Q: What does PBEsol on HSE06 geometries give for N on O's site next to Na on Mg's site in MgO in Fm-3m (charge +1, spin 1/2, about Cs symmetry, nucleus: Mg with 5 O at 1.92 to 2.17 Å and 1 N at 1.96 Å, 1.96 Å from the atom with the most spin) (remark: this charge is never the stable one)?
A: The quadrupole coupling eQVzz/h of ²⁵Mg is 12.2 MHz and the net spin on the atom (in its Voronoi cell) is -0.003 electrons.

Q: What does transition-state theory on HSE06-D3(BJ)//r2SCAN+rVV10 give for the reaction Co(CO)3(NO) → Co(CO)2(NO)* + CO (neutral ligand's displacement) on hydroxylated (-111) surface of monoclinic HfO2, bearing 2.3 terminal and 2.3 bridging OH groups per square nanometre (1.31 nm² simulation cell) (remark: not checked against measurements; a higher saddle may lie on the way; its electronic state is in doubt; the products lie above the transition state)?
A: The log10 of the rate of crossing the barrier in s⁻¹ (from the gas at 1 Torr, per free site, 100 °C) is 0.0, the log10 of the rate of crossing the barrier in s⁻¹ (from the gas at 1 Torr, per free site, 200 °C) is 0.1, the log10 of the rate of crossing the barrier in s⁻¹ (from the gas at 1 Torr, per free site, 300 °C) is 0.2 and the log10 of the rate of crossing the barrier in s⁻¹ (from the gas at 1 Torr, per free site, 400 °C) is 0.4.

Q: What does LAK on r2SCAN geometries give for an O atom (bonded to 4 In; 3.53 Å from the defect) at interstitial H (charge +1; as a hydroxyl; nearest metals In at 2.6 Å, Ga at 2.7 Å, In at 2.7 Å, In at 3.3 Å and In at 3.4 Å) in amorphous In-Ga-Zn-O (In:Ga:Zn = 10:1:1) (remark: such values missed their lab check; a learned potential made the glass; includes a lasting rearrangement of the glass)?
A: The quadrupole coupling C_Q of ¹⁷O is -2.55 MHz.

Task: estimate the transition-state theory on HSE06-D3(BJ)//r2SCAN+rVV10 with a CCSD(T) cluster correction result for the reaction P(SiH3)3(g) + Cl* → P(SiH3)2* + SiH3Cl(g) (exchange with a surface group; the two bonds swap partners) at a surface Si atom on Cl-covered Si(001)-2×1 (2.36 nm² cell) (remark: not checked against measurements).
Answer: log10 of the rate constant of crossing the barrier in s⁻¹ (from the adsorbed state, 800 °C) 2.9 and log10 of the rate constant of crossing the barrier in s⁻¹ (from the adsorbed state, 1000 °C) 3.9

Q: What does HSE06 hybrid DFT give for a Ru-for-Al substitution in alpha-aluminium oxide in R-3c (charge 0, spin 1/2, about C3 symmetry, nucleus: O with 3 Al at 1.82 to 1.96 Å and 1 Ru at 2.01 Å, 2.01 Å from the atom with the most spin, mean of 3 alike)?
A: The principal ¹⁷O hyperfine value (smallest in size) is 1.35 MHz, the principal ¹⁷O hyperfine value (middle in size) is 3.21 MHz, the principal ¹⁷O hyperfine value (largest in size) is -13.2 MHz and the core-polarization part of the isotropic ¹⁷O hyperfine coupling is 2.57 MHz.

Q: What does r2SCAN+rVV10//rev-vdW-DF2 give for the reaction Al(CH3)3* + RhCl(PF3)2* → Al(CH3)3Cl* + Rh(PF3)2* on Rh(100) (remark: this method puts whole depositions too far uphill; a bond is so stretched that an adsorbate may be little more than its pieces; a ligand is bound by another atom than usual)?
A: The reaction energy (each species adsorbed separately) is 1.25 eV.

Task: estimate the rev-vdW-DF2 result for the reaction AlH2(dmap)* → AlH(dmap)* + H* on Al/Cu-terminated η2-CuAl(001) (axes b < c < a) (dmap: 1-dimethylamino-2-propoxide).
Answer: Al-H distance in the transition state (breaking bond) 2.87 Å, magnitude of the transition state's imaginary frequency (rigid slab) 194 cm-1 and zero-point correction to the forward barrier -0.07 eV

Q: What does PBEsol on HSE06 geometries give for a N-for-O substitution paired with a N-for-O substitution in hexagonal lanthanum(III) oxide (charge +2, spin 1, on the O site with 6 La at a mean 2.73 Å and the O site with 4 La at a mean 2.39 Å, about Cs symmetry, nucleus: La with 6 O at 2.32 to 2.83 Å and 2 N at 2.61 to 2.93 Å, 2.93 Å from the atom with the most spin) (remark: the isotropic part lacks core polarization)?
A: The isotropic ¹³⁹La hyperfine coupling a is 3.31 MHz and the axial ¹³⁹La hyperfine coupling b (A∥ = a + 2b) is 5.08 MHz.

Q: What does HSE06 on r2SCAN geometries give for an O atom (neighbours Zn at 2.09 Å (which has 5 O), Zn at 2.14 Å (5 O), In at 2.22 Å (6 O), In at 2.25 Å (5 O); 2.76 Å from the defect) at an O vacancy with one H 3.6 Å away (charge 0; as H on metal; the missing O was bonded to 3 In; the metals nearest to the vacant site are In at 2.0 Å, In at 2.0 Å, In at 2.7 Å, In at 3.4 Å and In at 3.5 Å) in amorphous In-Zn oxide (In:Zn = 2:1) (remark: a learned potential made the glass; it may ionize in a larger cell; this form is never the stable one in HSE06)?
A: The net s spin on the atom (in its PAW sphere) is 0.005 electrons and the net p spin on the atom (in its PAW sphere) is 0.045 electrons.

Q: What does PW6B95-D3(BJ)//ωB97X-D3(BJ) give for the gas-phase protolysis Ni(CH2CHCH2)Cp + (CH3)3CNH2 → Ni((CH3)3CNH)Cp + CH3CHCH2 (remark: the same calculation in ωB97M-V missed its lab check on transition metals' reaction enthalpies)?
A: The reaction enthalpy at 298 K is 34.9 kJ/mol.

Q: What does HSE06 hybrid DFT give for a Co-for-Ti substitution in tetragonal strontium titanium oxide (charge 0, spin 1/2, about C1 symmetry, nucleus: Sr with 12 O at 2.68 to 2.83 Å, 3.33 Å from the atom with the most spin) (remark: some of the distortion may be the host's own; the isotropic part lacks core polarization)?
A: The isotropic ⁸⁷Sr hyperfine coupling a is -1.71 MHz and the axial ⁸⁷Sr hyperfine coupling b (A∥ = a + 2b) is -0.34 MHz.

Task: estimate the harmonic transition-state theory on optB88-vdW//rev-vdW-DF2 result for Si3H8_ad → SiH3SiH2_ad + SiH3_ad on Cl-precovered NiSi2(111) (Si-term., 8.7 Cl_ad/nm²) (periodic surface cell of 1.15 square nanometres) (remark: the same calculation in rev-vdW-DF2 missed its lab check on clean surfaces' barriers; the surface itself rearranges; no saddle, and the path may rise further).
Answer: log10 of the forward rate constant in s⁻¹ (200 °C) -15.0, log10 of the forward rate constant in s⁻¹ (300 °C) -9.9, log10 of the forward rate constant in s⁻¹ (400 °C) -6.4 and log10 of the reaction probability per collision from the gas (300 °C, if the layer doesn't block it) -22.0

Q: What does DFT (PBEsol) give for the isolated Au adatom on Pt(111) at an A step (square microfacet) (remark: the same calculation in r2SCAN+rVV10 missed its lab check on barriers)?
A: The hopping barrier on the upper terrace is 0.186 eV, the hopping barrier along the step's foot is 0.561 eV, the barrier for descending the step by a hop, from its upper edge is 0.182 eV, the Ehrlich-Schwoebel barrier by a hop (descent saddle less terrace saddle) is -0.223 eV, the barrier for descending the step by exchange, from its upper edge is 0.681 eV and the Ehrlich-Schwoebel barrier by exchange (descent saddle less terrace saddle) is 0.277 eV.

Q: What does DFT (PBEsol) give for the band of the antisymmetric Pt-C stretch of CH3 bonded to Pt (2 modes per cell) at the reacting site after the step Pt(MeCp)Me3 → C9H15Pt* + H* (Pt(MeCp)Me3 dissociates at a C-H bond of the ring's methyl) on clean Ru(0001) (slab model with a cell area of 1.0 nm²) (remark: not checked against measurements; the product may have lower forms)?
A: The infrared intensity (per cell, field normal to the surface) is 15 km/mol.

Task: estimate the result of a mean-field microkinetic model on r2SCAN+rVV10//rev-vdW-DF2 (worse than guessing on published processes) for the thermal ALD process for NiAl with Ni(CO)4 as the first precursor and AlH(CH3)2 as the second reactant on Al- and Ni-co-terminated NiAl(110) (doses: 10 Pa for 2 s then 100 Pa for 10 s, with 5 s purges) (remark: this model missed its lab check; growth from the precursor alone may be false; the model has no sink for the precursor's carbon, so any that stays limits growth; saturation is unsure, as dense layers rebuild the surface; unlimited, CVD-like growth from an endless supply of gas, off the film's composition, with solid C favoured).
Answer: net Ni growth per cycle (400 °C) 9900 atoms/nm²

Task: estimate the rev-vdW-DF2 result for a bilayer of GaSe-type GaInS2 (S-Ga-In-S from the bottom) on PtSe2 midway between AbC AbbA and AbC BccB stacking (atomic planes listed from the bottom, A/B/C for anions, layers strained to share one in-plane unit cell) (remark: not checked against measurements; sensitive to the choice of valence shells).
Answer: energy relative to AbC AbbA stacking 25.67 meV per unit cell and interlayer spacing between the facing atomic planes 3.151 Å

Q: What does HSE06 on r2SCAN+rVV10 geometries give for zinc blende AlN doped with 4.17% Nd on the cation sites (unstressed, disorder represented by a single Al46Nd2N48 quasirandom cell) (remark: this method missed its lab check; 4f levels left out)?
A: The theoretical band gap (counting any defect levels) is 4.18 eV.

Q: What does r2SCAN on r2SCAN+rVV10 geometries give for the reaction Si-O + NH3 → Si-NH2 + H-O of one molecule with one Si-O bond in Zn2SiO4 glass (scission of one typical 1.61 Å bond, first shell of attacked Si: 4 O, of departing O: 1 Si + 2 Zn, O-centered angles involving this bond 108° and 143°) (remark: the same calculation in r2SCAN+rVV10 missed its lab check on reaction energies; a learned potential made the glass; other bonds change too; the search is unsure in glasses with a metal; the attacked bond doesn't fully break)?
A: The reaction energy (from the free gas and the empty glass, negative if favourable) is 1.62 eV.

Q: What does HSE06 ΔSCF on r2SCAN geometries give for an In atom (with a share of the trapped electrons; neighbours O at 2.16, 2.17, 2.24 and 2.31 Å; nearest metal Ga at 2.94 Å; 1.8 Å from the defect) at an O vacancy holding one H (charge -1; as H on metal; the missing O was bonded to 1 In and 2 Ga; nearest metals In at 1.8 Å, Ga at 1.8 Å, Ga at 2.4 Å, Ga at 3.2 Å and Ga at 3.3 Å) in amorphous In-Ga-Zn oxide (In:Ga:Zn = 1:4:1) (remark: not checked against measurements; a learned potential made the glass; metals trap two of the electrons, and in HSE06 such forms are almost never as stable as charge +1; without the cell's charged background, about 0.2 eV higher per unit of positive charge)?
A: The core-level In 3d binding-energy shift (relative to its element's mean in the defect-free film) is -0.65 eV.

Q: What does HSE06 on r2SCAN geometries give for BAs (F-43m) at a substitutional Si doping level of 5.7×10²⁰ cm⁻³ (As-site dopant fraction x = 1.56%) (periodically repeated neutral dopants, lattice constants fixed at the undoped r2SCAN values, no SOC) (remark: not checked against measurements)?
A: The Fermi level below the valence band edge is 0.247 eV and the Fermi level below the conduction band edge is 2.008 eV.

Task: estimate the RPBE//rev-vdW-DF2 result for the decomposition of chemisorbed or physisorbed SiCl3F to surface-bound SiCl3 and F on Co/Si-terminated CoSi2(110) (remark: the path may rise further; only an estimate, as no saddle converged; the reactant is unbound in this method, so this means little).
Answer: activation barrier from the adsorbed reactant 0.91 eV

Q: What does RPBE give for a 3-atom Nb cluster on Mo(110), with half a layer of O in threefold hollows (2×1) (lowest form found, including any reaction with the surface) (remark: the same calculation in r2SCAN+rVV10 missed its lab check; it reacts with the surface, and a lower structure may well be missing)?
A: The binding energy per atom against isolated adatoms (positive if bound) is 1.29 eV, the energy per atom relative to the bulk metal is -0.16 eV and the binding energy per atom against free atoms (positive if bound) is 6.54 eV.

Q: What does r2SCAN on r2SCAN+rVV10 geometries give for a surface O atom (bonded to 3 Zr, and to Si of the adsorbate; 0.6 Å below the adsorbate-free surface's top heavy atom) beside intact adsorbed Si2Cl6 on monoclinic ZrO2(-111) hydroxylated to 4.5 bridged OH groups/nm² (coverage 0.75 × 10¹⁴ cm⁻²) (remark: partly dissociated, with a bond stretched by over 18%; a bond of the surface opens)?
A: The Bader charge of O (ground state) is -1.52 e and the Bader charge of O (with the core hole, counting its charge) is -0.92 e.

Task: estimate the PBEsol on HSE06 geometries result for an O vacancy (charge -2; 4.2 Å into the amorphous ZrO2 from the interface; nearest its centre are Zr at 2.0 Å, Zr at 2.1 Å and O at 2.2 Å) in a stack of amorphous ZrO2/amorphous Al2O3 heterostructure (remark: atoms' shifts narrowly missed their lab check; one small model of the interface).
Answer: initial-state Zr 3d binding-energy shift caused by the defect (one atom 3.3 Å from the defect's centre) -0.75 eV, initial-state O 1s binding-energy shift caused by the defect (one atom 3.3 Å from the defect's centre) -0.12 eV, initial-state O 1s binding-energy shift caused by the defect (one atom 3.6 Å from the defect's centre, the lower in value of 2 sorts there) -0.28 eV, initial-state O 1s binding-energy shift caused by the defect (one atom 3.6 Å from the defect's centre, the higher in value of 2 sorts there) -0.16 eV and initial-state O 1s binding-energy shift caused by the defect (one atom 3.7 Å from the defect's centre) -0.27 eV

Q: What does HSE06 on r2SCAN geometries give for a Zn atom (bonded to 4 O; 2.16 Å from the defect) at an O vacancy (charge +2; the missing O was bonded to 2 Ga and 1 Zn; nearest metals Zn at 2.2 Å, In at 2.5 Å, Ga at 2.7 Å, Ga at 3.0 Å and Zn at 3.2 Å) in amorphous In-Ga-Zn oxide (In:Ga:Zn = 2:3:1) (remark: such values missed their lab check; a learned potential made the glass)?
A: The quadrupole coupling C_Q of ⁶⁷Zn is 25.9 MHz.

Q: What does r2SCAN+rVV10 give for a C atom (bonded to 2 C and N) of intact adsorbed aniline on (100)-oriented Si0.5Ge0.5 in the 2×1 dimer reconstruction with one chemisorbed Cl at every dimer atom (coverage 0.82 × 10¹⁴ cm⁻²) (remark: one random arrangement of the alloy)?
A: The bond length C-C is 1.39 Å, the bond length C-N is 1.46 Å and the height above the adsorbate-free surface's top heavy atom is 1.1 Å.

Q: What does r2SCAN meta-GGA give for Sn hopping between interstitial positions in cubic niobium(IV) carbide (NbC) in Fm-3m (remark: not checked against measurements)?
A: The migration barrier (in all three dimensions) is 3.74 eV, the solution energy at the highest saddle (against bulk Sn) is 15.10 eV, the energy of the true interstitial above the lowest form, where it takes a host atom's site is 2.07 eV and the migration barrier as a true interstitial, never resting on a host atom's site is 1.67 eV.

Task: estimate the HISS result for the H interstitial in c-boron nitride (total magnetization (μB): 1 for q = 0, 0 for q = -1, metastable minimum for q = 0) (remark: such values missed their lab check).
Answer: emission width at 0 K (electron capture at charge 0) 0.56 eV and emission width at 0 K (hole capture at charge -1) 0.86 eV

Task: estimate the HISS result for vanadium (V, which isn't a vacancy) on Si's site next to a vacancy of C in 4H-SiC in P63mc (on the hexagonal site of C and the hexagonal site of Si, net spin 2 μB at charge +1 and 1 μB at charge 0) (remark: the spin is unsure; this method missed its lab check).
Answer: transition level above valence band (+1/0) 1.86 eV and transition level below conduction band (+1/0) 1.83 eV

Q: What does HSE06 hybrid DFT give for a W vacancy defect in 2H-tungsten disulphide (spin magnetic moments of 1 and 2 μB in charge states -1 and -2, respectively) (remark: the spin is unsure; an unsure charge correction)?
A: The mass-weighted displacement ΔQ between the charge states (-1/-2) is 1.18 amu^½ Å and the largest displacement of an atom between the charge states (-1/-2) is 0.04 Å.

Q: What does r2SCAN meta-GGA give for an O atom (bonded to 4 Zn; 2.71 Å from the defect) at interstitial H (charge +1; as a hydroxyl; nearest metals Zn at 2.2 Å, Zn at 2.3 Å, Zn at 2.5 Å, Zn at 2.8 Å and Zn at 2.9 Å) in amorphous indium zinc oxide with an atomic In:Zn ratio of 1:5 (remark: not checked against measurements; a learned potential made the glass; without the cell's charged background, about 0.2 eV higher per unit of positive charge; with the core hole its sign may differ)?
A: The initial-state O 1s binding-energy shift (relative to its element's mean in the defect-free film) is -0.02 eV and the initial-state O 1s binding-energy shift (relative to the same atom without the defect) is 0.12 eV.

Q: What does r2SCAN meta-GGA give for an extra He atom in amorphous TaN (in one cell, at the most stable site, with nearby atoms N 2.36, N 2.40, N 2.48, N 2.53, N 2.57, N 2.63, Ta 2.81, Ta 2.81, Ta 2.89, Ta 3.00, Ta 3.08, Ta 3.13, Ta 3.22, Ta 3.36, Ta 3.36, Ta 3.37 Å away) (remark: a learned potential made the glass)?
A: The Bader charge of He is -0.05 e, the rough partial volume of He is 1.6 Å³ and the largest displacement of a host atom (one of N) is 0.05 Å.